r2SCAN-D4/SMD//B3LYP-D4 with 12 explicit outer waters gives [Cu(H2O)6]²⁺(aq) + C6H5N3(aq) ⇌ [Cu(C6H5N3)(H2O)5]²⁺(aq) + H2O (ligand, in any protonation state: benzotriazole) (remark: the same calculation in ωB97M-V/SMD missed its lab check; the method's mean absolute error on like measurements is 1.9 log units) a decadic logarithm of the complexation constant at 25 °C of 1.5.

r2SCAN-D4/SMD//B3LYP-D4 with 12 explicit outer waters predicts that the ligand substitution [In(H2O)6]³⁺ + CO3²⁻ → [In(HCO3)(OH)(H2O)4]⁺ + H2O in water (ligand, in any protonation state: carbonate) (remark: the same calculation in ωB97M-V/SMD missed its lab check; the method's mean absolute error on like measurements is 1.9 log units) has a decadic logarithm of the complexation constant at 25 °C of 12.6.

PBE0-D3(BJ)/SMD//B3LYP-D4 with 12 explicit outer waters predicts that the reaction of [Fe(H2O)6]³⁺ with C2H3N4⁻ in water to give [Fe(C2H4N4)(OH)(H2O)4]²⁺ and H2O (ligand, in any protonation state: 3-amino-1,2,4-triazole) (remark: the same calculation in ωB97M-V/SMD missed its lab check; the method's mean absolute error on like measurements is 2.2 log units) has a decadic logarithm of the complexation constant at 25 °C of 12.8.

r2SCAN-D4/SMD//B3LYP-D4 with 12 explicit outer waters gives the ligand substitution [In(H2O)6]³⁺ + C8H4O4²⁻ → [In(C8H5O4)(OH)(H2O)4]⁺ + H2O in water (ligand, in any protonation state: phthalate) (remark: the same calculation in ωB97M-V/SMD missed its lab check; the method's mean absolute error on like measurements is 1.9 log units) a decadic logarithm of the complexation constant at 25 °C of 7.1.